{"compound": "otherwise clean 2×1 surface of fully strained Si0.5Ge0.5(001) on Si, in-plane strain −2.0%", "system": "reaction PHC(CH3)3* → PC(CH3)3* + H* (decomposition of an adsorbed fragment; the group's H moves to a surface Ge atom that is three or more bonds from its site, and its P atom bonds to a surface Si atom that is two bonds from its site) at the two atoms of one dimer (Si-PHC(CH3)3 and Si-H), 2.36 nm² slab cell", "method": "rev-vdW-DF2//r²SCAN+rVV10", "remark": "r2SCAN+rVV10 missed its lab check on barriers; may be too high, as neighbouring dimers tilt alike at a saddle; one random arrangement of the alloy", "activation barrier [eV]": 0.95, "reverse barrier [eV]": 1.03}
{"compound": "clean amorphous HfO2 surface", "system": "etch step SF6(g) → F (on 1 Hf) + SF5 (on 1 Hf and 1 O) (SF6 breaking its S-F bond), lateral cell area of 1.19 nm²", "method": "RPBE//r²SCAN+rVV10", "remark": "not checked against measurements; a lower path may exist; one patch of a glass that a learned potential made", "activation barrier (from the adsorbed state) [eV]": 0.63, "transition-state energy (relative to the separated reactants) [eV]": 0.99, "reverse barrier [eV]": 1.54, "overall barrier (largest rise from any state to a later one) [eV]": 0.99}
{"compound": "bare TiO2 anatase (101)", "system": "reaction SiH(NMe2)3 → SiH(NMe2)2* + NMe2* (dissociative adsorption), periodic cell with a 1.16 nm² cross section", "method": "rev-vdW-DF2//r²SCAN+rVV10", "remark": "r2SCAN+rVV10 missed its lab check on barriers", "activation barrier (from the adsorbed state) [eV]": 0.74, "transition-state energy (relative to the separated reactants) [eV]": -0.50, "reverse barrier [eV]": 0.74, "overall barrier (largest rise from any state to a later one) [eV]": 0.74}
{"compound": "OH-terminated α-cristobalite SiO2(101), 4.9 single SiOH/nm²", "system": "reaction O-WCl4* + H2 → O-WHCl3* + HCl (co-reactant's ligand exchange; following O-H* + WCl5 → O-WCl4* + HCl; the grafted W is bonded to one O and one OH of the surface), 1.63 nm² slab cell", "method": "r²SCAN+rVV10", "remark": "this method missed its lab check on barriers", "activation barrier (from the adsorbed state) [eV]": 1.07, "transition-state energy (relative to the separated reactants) [eV]": 0.98, "reverse barrier (from the adsorbed products) [eV]": 0.20, "overall barrier (largest rise from any state to a later one, desorption included) [eV]": 1.18}